When 2L-WSe2 on 1L-MoSe2 (AbA CaC AcA stacking, lettered from the bottom) (bottom-up stacking notation, uppercase anions, strained into a commensurate 1×1 cell) is calculated with r²SCAN+rVV10 (remark: not checked against measurements), the theoretical band gap is 1.2 eV.
When MoSe2 (3 layers, stacked AbA BcB CaC) (stacking listed bottom to top, anions in uppercase, symmetric dual-gate doping, electronic temperature 300 K, fixed atomic positions) is calculated with LDA (remark: not checked against measurements), the fraction of carriers in layer 1 from the bottom at an electron density of 1×10¹³ cm⁻² is 0.39, the fraction of carriers in layer 2 from the bottom at an electron density of 1×10¹³ cm⁻² is 0.44, the fraction of carriers in layer 3 from the bottom at an electron density of 1×10¹³ cm⁻² is 0.17, the fraction of carriers in layer 1 from the bottom at an electron density of 3×10¹³ cm⁻² is 0.38, the fraction of carriers in layer 2 from the bottom at an electron density of 3×10¹³ cm⁻² is 0.41 and the fraction of carriers in layer 3 from the bottom at an electron density of 3×10¹³ cm⁻² is 0.20.
When a pair of neutral C and Hg atoms in vacuum (lowest-energy electronic solution found, interaction potential in units of the bare nucleus–nucleus Coulomb energy) is calculated with scalar-relativistic r²SCAN (remark: not checked against measurements), the screening function at r = 0.5 Å is 0.0558, the screening function at r = 0.6 Å is 0.0377, the screening function at r = 0.7 Å is 0.0252, the screening function at r = 0.8 Å is 0.0169, the screening function at r = 0.9 Å is 0.0115 and the screening function at r = 1 Å is 0.00787.
When one He atom in amorphous AlN is calculated with transition-state theory on PBE0-D3(BJ) on r²SCAN+rVV10 geometries (remark: not checked against measurements; a learned potential made the glass; uncertain by an order of magnitude or more; a real film may be far more permeable; in some cells counted from a lower form of the glass), the decadic logarithm of the gas permeability coefficient in mol/(m s Pa), low-concentration limit, 25 °C, median of 5 model cells is -54.2, the decadic logarithm of the gas permeability coefficient in mol/(m s Pa), low-concentration limit, 200 °C, median of 5 model cells is -39.1 and the decadic logarithm of the gas permeability coefficient in mol/(m s Pa), low-concentration limit, 400 °C, median of 5 model cells is -31.6.